Simulation summary

Calculations on one impact of a neutral 50 eV Ar atom on Mo(110) without adsorbates (θ_i = 0°, aim point 0.1 Å off the centre of the largest gap between the top atoms, impact parameters 1.56 Å and 1.72 Å to two Mo atoms at the top, T = 0 K) with r2SCAN molecular dynamics (remark: one trajectory, not a mean) yield a maximum depth d_max of Ar below the topmost host atom (negative above it) of 0.93 Å, a distance of closest approach between the projectile and any Mo atom of 1.47 Å and a maximum recoil energy E_r,max of Mo slab atoms of 19.11 eV.
With r2SCAN+rVV10, we obtain for polar orthorhombic Hf₀.₂₅Zr₀.₇₅O₂ (space group 29) with cation-site Y at 6.25% and compensating O vacancies on 1.56% of the O sublattice (σ = 0, Zr₂₃Hf₇Y₂O₆₃ SQS (one configuration), homogeneous P reversal through Pbcm, O anions traversing the metal planes) (remark: this method missed its lab check; real films switch at far lower fields) an E_c (intrinsic, max. path slope, forward) of 16.4 MV/cm and an ideal coercive field from the steepest point of the switching energy profile, backward of 15.2 MV/cm.
Calculations on the reaction Ga(C2H5)3(g) → Ga(C2H5)2* + C2H5* (dissociative adsorption; Ga(C2H5)2 goes to the As atom and C2H5 to the In atom) at a threefold atom at the trench's edge and the dimer atom that it bears (bare In and bare As) on clean InAs(001)(2×4)-β2 (2.96 nm² simulation cell) with rev-vdW-DF2//r2SCAN+rVV10 (remark: not checked against measurements) yield a pre-reaction adsorption energy, negative when bound of -0.76 eV and a reaction energy from separated reactants to product of -1.12 eV.
With r2SCAN+rVV10, we obtain for interstitial hydrogen near the interface between amorphous Al₂O₃ and monolayer MoS₂ (0.4 Å into the monolayer MoS2 from interface 1, bonded to 1 O at charge +1, bonded to 1 S at charge -1, Fermi level at the VBM of monolayer MoS2, against H2 molecules) (remark: one site in one model; its depth differs with its charge; not checked against measurements) an E^f (q = +1) of -2.13 eV.
Calculations on a surface Ga atom (bonded to 5 O; 1.7 Å below the adsorbate-free surface's top heavy atom) beside intact adsorbed hexafluoroacetylacetone (enol) on β-Ga₂O₃ (010) surface without adsorbates (θ = 0.73 nm⁻²) with HSE06 ΔSCF on r2SCAN+rVV10 geometries (remark: its lab check passed, but had no case like this; the surface is metastable, as it has a lower form; at best metastable, as a reacted form is lower; a bond of the surface opens) yield a Ga 2p3/2 BE shift from the substrate signal of 0.04 eV.
Calculations on the Rh(111) surface carrying 1.3 adsorbed oxygen atoms per nm², with no termination before adsorption (in-plane supercell area: 0.75 nm2) with r2SCAN+rVV10 (remark: from a provisional projection; its electronic state is in doubt; r2SCAN+rVV10's magnetism here may be an artefact) yield a baseline mean ICOHP per surviving Rh–Rh back bond, prior to modification, surface Rh that goes on to bond 1 added O of -1.27 eV and a mean ICOHP of the intact Rh–Rh back bonds after modification, for surface Rh bonded to 1 added O of -1.09 eV.
Calculations on gallium at a substitutional site next to the lithium interstitial in germanium (Ge) (C3v-symmetric defect of charge 0, computed at the measured unit-cell dimensions) with DFT (PBEsol) yield a defect bond length d_Li-Ga from a single-k-point calculation in the 64-site supercell of 2.486 Å.
Calculations on atomic nitrogen adsorbate on unpassivated TiC(100) (θ = 0.82 nm⁻²) with r2SCAN+rVV10 (remark: a bond of the surface opens) yield a Bader net charge on the adsorbed molecule or its fragments of -1.40 e, an adsorption-induced work function change of 0.07 eV and a size of the Hirshfeld-partitioned spin moment on the adsorbed species of 0.00 μB.